Computed values

Calculations on Sn-O bond breaking by OH⁻(aq) in SnO2 modeled as a Sn(OH)F2-OSn(OH)3 cluster (3 extra explicit H2O, [etchant] = 1 M, hydrolysis pathway) with B3LYP-D4/C-PCM (remark: this method missed its lab check; the metal has fewer neighbors than in many solids, so may react far more easily than its film; the metal may hold too few waters; ωB97M-V's barriers on metals are below measured ones; forms with a further bridge, which can be much lower, were left out) yield a Gibbs free energy increase at 25 °C between the two points that define the ωB97M-V barrier of 55.6 kJ mol⁻¹. With B3LYP-D4/C-PCM, we obtain for the scission by aqueous HF2⁻ of the Sn–N bond in a SnF3-NHSn(OH)3 cluster modeling the oxidized surface of tin nitride (3 added explicit waters, c(etchant) = 1 mol/L, via initial addition of the new group to the metal) (remark: this method missed its lab check; the metal has fewer neighbors than in many solids, so may react far more easily than its film; the metal may hold too few waters; ωB97M-V's barriers on metals are below measured ones; forms with a further bridge, which can be much lower, were left out) a Gibbs free energy increase at 25 °C between the two points that define the ωB97M-V barrier of 115.3 kJ mol⁻¹. With B3LYP-D4/C-PCM, we obtain for NH2O⁻ attack on Ge(SiH3)3–H (molecular model of SiGe) in water with rupture of the Ge–H bond (3 added explicit waters, c(etchant) = 1 mol/L, along the associative path) (remark: this method missed its lab check; ωB97M-V's barriers for Ge and SiGe are far above those from measured etch rates) a Gibbs free energy increase at 25 °C between the two points that define the ωB97M-V barrier of 129.4 kJ mol⁻¹. With B3LYP-D4/C-PCM, we obtain for SiF3-CH2SiH3 Si-C bond oxidation by aqueous H2SO5, cluster model of SiC or SiCO (microsolvated by 3 additional waters, 1 M etchant with its components preassociated, oxidation via a stepwise route) (remark: this method missed its lab check; B3LYP-D4 and ωB97M-V disagree, so the saddle may be misplaced) a Gibbs free energy increase at 25 °C between the two points that define the ωB97M-V barrier of 116.9 kJ mol⁻¹. Calculations on the aqueous cleavage of the Si-C bond of Si(OH)2-CH2 in the ring Si(OH)2CH2(SiH2CH2) (a cluster model of SiC or SiCO) by HF (3 added explicit waters, c(etchant) = 1 mol/L, along the associative path) with B3LYP-D4/C-PCM (remark: this method missed its lab check) yield a Gibbs free energy increase at 25 °C between the two points that define the ωB97M-V barrier of 111.8 kJ mol⁻¹. Calculations on the aqueous cleavage of the Si-N bond of SiF3-N(CH3)SiH3 (a cluster model of SiCN) by water (helped by H3PO4) (3 further explicit waters, etchant at 1 mol/L, associative path) with B3LYP-D4/C-PCM (remark: this method missed its lab check; ωB97M-V's Si-N barriers are far below those from measured etch rates) yield a Gibbs free energy increase at 25 °C between the two points that define the ωB97M-V barrier of 47.7 kJ mol⁻¹. With B3LYP-D4/C-PCM, we obtain for the aqueous cleavage of the Ge-O bond of Ge(GeH3)3-OGeH3 (a cluster model of germanium's native oxide) by F⁻ (3 added explicit waters, c(etchant) = 1 mol/L, along the associative path) (remark: this method missed its lab check; rough, as its top isn't a saddle) a Gibbs free energy increase at 25 °C between the two points that define the ωB97M-V barrier of 91.0 kJ mol⁻¹. Calculations on the aqueous oxidation of the Si-H bond of Si-H on the dimer of a nine-atom cage cut from Si(100) and capped with H (a cluster model of silicon) by H2O2 with F⁻ (microsolvated by 3 additional waters, 1 M etchant with its components preassociated, oxidation via a stepwise route) with B3LYP-D4/C-PCM (remark: this method missed its lab check) yield a Gibbs free energy increase at 25 °C between the two points that define the ωB97M-V barrier of 117.6 kJ mol⁻¹. Calculations on the acid hydrolysis of the Si–F bond in Si(SiH3)3–F (a cluster model of halogen-etched silicon) by H3O⁺ in aqueous solution (4 added explicit waters, c(etchant) = 1 mol/L, along the associative path) with B3LYP-D4/C-PCM (remark: this method missed its lab check; rough, as its top isn't a saddle; probably too high, as the hydronium must stay beside the bond) yield a Gibbs free energy increase at 25 °C between the two points that define the ωB97M-V barrier of 81.4 kJ mol⁻¹. Calculations on the breaking of the Si-N bond by OH⁻(aq) in SiN_x modeled as the cluster Si(NH2)2(OH)-NHSiH3 (2 added explicit waters, c(etchant) = 1 mol/L, along the associative path) with B3LYP-D4/C-PCM (remark: this method missed its lab check; ωB97M-V's Si-N barriers are far below those from measured etch rates) yield a Gibbs free energy increase at 25 °C between the two points that define the ωB97M-V barrier of 73.8 kJ mol⁻¹. With B3LYP-D4/C-PCM, we obtain for Si(SiH3)F2-H + H3O⁺ (aq), acid hydrolysis of the Si-H bond (Si cluster) (3 added explicit waters, c(etchant) = 1 mol/L, along the associative path) (remark: this method missed its lab check; probably too high, as the hydronium must stay beside the bond) a Gibbs free energy increase at 25 °C between the two points that define the ωB97M-V barrier of 106.7 kJ mol⁻¹. Calculations on the aqueous cleavage of the B-O bond of B(OH)F-OSi(OH)3 (a cluster model of borosilicate glass) by F⁻ with NH4⁺ (1 M pre-complexed etchant, +3 explicit H2O, associative route) with B3LYP-D4/C-PCM (remark: this method missed its lab check; rough, as its top isn't a saddle) yield a Gibbs free energy increase at 25 °C between the two points that define the ωB97M-V barrier of 79.6 kJ mol⁻¹. With B3LYP-D4/C-PCM, we obtain for In-P bond oxidation in an aqueous medium with H2O2 as the oxidizing agent (InP represented by an In(OH)2(H2O)-PH2 cluster) (6 additional explicit water molecules, 1 M etchant, stepwise oxidation) (remark: this method missed its lab check; the metal has fewer neighbors than in many solids, so may react far more easily than its film; the metal may hold too few waters; ωB97M-V's barriers on metals are below measured ones) a Gibbs free energy increase at 25 °C between the two points that define the ωB97M-V barrier of 97.5 kJ mol⁻¹. Calculations on the aqueous cleavage of the Ge-N bond of GeF3-NHGe(OH)3 (a cluster model of the oxidised surface of a nitride of Ge) by acid hydrolysis with H3O⁺ (3 further explicit waters, etchant at 1 mol/L, associative path) with B3LYP-D4/C-PCM (remark: this method missed its lab check; probably too high, as the hydronium must stay beside the bond) yield a Gibbs free energy increase at 25 °C between the two points that define the ωB97M-V barrier of 45.1 kJ mol⁻¹. With B3LYP-D4/C-PCM, we obtain for the aqueous-phase reaction of Si(OH)3-OH with F⁻ that breaks the Si–O bond (2 added explicit waters, c(etchant) = 1 mol/L, along the associative path) (remark: this method missed its lab check) a Gibbs free energy increase at 25 °C between the two points that define the ωB97M-V barrier of 74.7 kJ mol⁻¹. With B3LYP-D4/C-PCM, we obtain for the aqueous cleavage of the Ge-H bond of Ge(GeH3)3-H (a cluster model of germanium) by acid hydrolysis with H3O⁺ (1 M etchant, +3 explicit H2O, direct reaction, no adduct formed) (remark: this method missed its lab check; ωB97M-V's barriers for Ge and SiGe are far above those from measured etch rates) a Gibbs free energy increase at 25 °C between the two points that define the ωB97M-V barrier of 140.4 kJ mol⁻¹. Calculations on NH3-facilitated water attack on cluster-modeled AlN (Al(OH)2(H2O)-NHAl(OH)2(H2O)) with Al-N bond rupture in an aqueous medium (3 extra explicit H2O, [etchant] = 1 M, hydrolysis pathway) with B3LYP-D4/C-PCM (remark: this method missed its lab check; the metal has fewer neighbors than in many solids, so may react far more easily than its film; the metal may hold too few waters; ωB97M-V's barriers on metals are below measured ones; forms with a further bridge, which can be much lower, were left out) yield a Gibbs free energy increase at 25 °C between the two points that define the ωB97M-V barrier of 54.6 kJ mol⁻¹. With B3LYP-D4/C-PCM, we obtain for solution-phase oxidation of the Si-Si linkage of SiH(OSiH3)(SiH3)-SiH3 (a molecular cluster representing silicon's native oxide) by H2O2 together with HF in water (microsolvated by 3 additional waters, 1 M etchant with its components preassociated, oxidation via a stepwise route) (remark: this method missed its lab check) a Gibbs free energy increase at 25 °C between the two points that define the ωB97M-V barrier of 102.2 kJ mol⁻¹. Calculations on the rupture of the Sn–O linkage of SnF3–OSi(OH)3 (a molecular model of tin silicate) on reaction with H3PO4 in water (3 added explicit waters, c(etchant) = 1 mol/L, via initial addition of the new group to the metal) with B3LYP-D4/C-PCM (remark: this method missed its lab check; the metal has fewer neighbors than in many solids, so may react far more easily than its film; the metal may hold too few waters; ωB97M-V's barriers on metals are below measured ones; forms with a further bridge, which can be much lower, were left out) yield a Gibbs free energy increase at 25 °C between the two points that define the ωB97M-V barrier of 71.1 kJ mol⁻¹. Calculations on the aqueous cleavage of the Si-Br bond of SiH2(SiH3)-Br (a cluster model of silicon after a halogen's etch) by HF (3 further explicit waters, etchant at 1 mol/L, associative path) with B3LYP-D4/C-PCM (remark: this method missed its lab check; rough, as its top isn't a saddle) yield a Gibbs free energy increase at 25 °C between the two points that define the ωB97M-V barrier of 32.4 kJ mol⁻¹. Calculations on the reaction of the SiGe model cluster SiH(GeH3)2-GeH3 with HF2⁻ and NH4⁺ in water that breaks the Si–Ge bond (1 M pre-complexed etchant, +3 explicit H2O, associative route) with B3LYP-D4/C-PCM (remark: this method missed its lab check; ωB97M-V's barriers for Ge and SiGe are far above those from measured etch rates) yield a Gibbs free energy increase at 25 °C between the two points that define the ωB97M-V barrier of 109.4 kJ mol⁻¹. With B3LYP-D4/C-PCM, we obtain for the aqueous cleavage of the Ge-H bond of GeH2(GeH3)-H (a cluster model of germanium) by HF with H3O⁺ (adduct-free direct pathway, 1 M etchant as a preformed complex, 3 added explicit waters) (remark: this method missed its lab check; ωB97M-V's barriers for Ge and SiGe are far above those from measured etch rates) a Gibbs free energy increase at 25 °C between the two points that define the ωB97M-V barrier of 132.1 kJ mol⁻¹. Calculations on aqueous-phase Ti–N bond scission by F⁻ in the model cluster TiF3-NHTi(OH)3 for the oxidised surface of titanium nitride (3 added explicit waters, c(etchant) = 1 mol/L, via initial addition of the new group to the metal) with B3LYP-D4/C-PCM (remark: this method missed its lab check; the metal has fewer neighbors than in many solids, so may react far more easily than its film; the metal may hold too few waters; ωB97M-V's barriers on metals are below measured ones; forms with a further bridge, which can be much lower, were left out) yield a Gibbs free energy increase at 25 °C between the two points that define the ωB97M-V barrier of 24.2 kJ mol⁻¹. Calculations on the aqueous-phase Si-C oxidation of SiF3-CH2SiH3 (cluster model of either SiC or SiCO) by H2O2 with F⁻ ion (microsolvated by 3 additional waters, 1 M etchant with its components preassociated, oxidation via a stepwise route) with B3LYP-D4/C-PCM (remark: this method missed its lab check) yield a Gibbs free energy increase at 25 °C between the two points that define the ωB97M-V barrier of 101.5 kJ mol⁻¹. Calculations on Si–N bond cleavage in Si(CH3)2(NH2)-NHSiH3 (SiCN cluster model) by HO2⁻ in aqueous solution with the anion's O–O bond left intact (3 added explicit waters, c(etchant) = 1 mol/L, along the associative path) with B3LYP-D4/C-PCM (remark: this method missed its lab check; ωB97M-V's Si-N barriers are far below those from measured etch rates) yield a Gibbs free energy increase at 25 °C between the two points that define the ωB97M-V barrier of 90.3 kJ mol⁻¹. With B3LYP-D4/C-PCM, we obtain for Ti–N bond scission by HF(aq) in the TiF3-NHTi(OH)3 cluster model of an oxidized Ti nitride surface (3 added explicit waters, c(etchant) = 1 mol/L, via initial addition of the new group to the metal) (remark: this method missed its lab check; the metal has fewer neighbors than in many solids, so may react far more easily than its film; the metal may hold too few waters; ωB97M-V's barriers on metals are below measured ones; forms with a further bridge, which can be much lower, were left out) a Gibbs free energy increase at 25 °C between the two points that define the ωB97M-V barrier of 38.5 kJ mol⁻¹. Calculations on the aqueous oxidation of the Si-H bond of SiH2(SiH3)-H (a cluster model of silicon) by H2O2 with HCl (3 further explicit waters, etchant at 1 mol/L, its parts already together, one-step oxidation) with B3LYP-D4/C-PCM (remark: this method missed its lab check) yield a Gibbs free energy increase at 25 °C between the two points that define the ωB97M-V barrier of 117.7 kJ mol⁻¹. Calculations on the cleavage of the Si–H bond in the Si(OSiH3)2(SiH3)–H cluster model of native silicon oxide by HF2⁻ in aqueous solution (3 added explicit waters, c(etchant) = 1 mol/L, along the associative path) with B3LYP-D4/C-PCM (remark: this method missed its lab check) yield a Gibbs free energy increase at 25 °C between the two points that define the ωB97M-V barrier of 77.7 kJ mol⁻¹. Calculations on the aqueous cleavage of the Si-C bond of SiF3-CH2NH2 (a cluster model of a low-k film, as made or after a plasma) by F⁻ (3 further explicit waters, etchant at 1 mol/L, associative path) with B3LYP-D4/C-PCM (remark: this method missed its lab check) yield a Gibbs free energy increase at 25 °C between the two points that define the ωB97M-V barrier of 137.4 kJ mol⁻¹. With B3LYP-D4/C-PCM, we obtain for the aqueous cleavage of the Zn-O bond of Zn(OH)(H2O)2-OSn(OH)3 (a cluster model of an oxide of In, Ga, Zn or Sn, such as IGZO or ITO) by water (hydrolysis in pure H₂O, 3 explicit waters in addition to the reactants) (remark: this method missed its lab check; the metal has fewer neighbors than in many solids, so may react far more easily than its film; the metal may hold too few waters; ωB97M-V's barriers on metals are below measured ones; forms with a further bridge, which can be much lower, were left out) a Gibbs free energy increase at 25 °C between the two points that define the ωB97M-V barrier of 36.8 kJ mol⁻¹. With B3LYP-D4/C-PCM, we obtain for neutral Cd–Se bond hydrolysis in Cd(OH)(H2O)2–SeH (CdSe cluster model) in water (hydrolysis in pure H₂O, 3 explicit waters in addition to the reactants) (remark: this method missed its lab check; the metal has fewer neighbors than in many solids, so may react far more easily than its film; the metal may hold too few waters; ωB97M-V's barriers on metals are below measured ones) a Gibbs free energy increase at 25 °C between the two points that define the ωB97M-V barrier of 68.2 kJ mol⁻¹. With B3LYP-D4/C-PCM, we obtain for Si(CH3)(OH)2–OSiH3 + H3PO4 (aqueous Si–O cleavage, low-k organosilicate cluster model) (no additional explicit H2O molecules, 1 mol/L etchant, direct route without an adduct) (remark: this method missed its lab check) a Gibbs free energy increase at 25 °C between the two points that define the ωB97M-V barrier of 104.2 kJ mol⁻¹.